Computed values

Task: estimate the GGA-PBEsol result for LiNbO3 [P4/mbm].
Answer: energy relative to the Pm-3m phase -63.85 meV/atom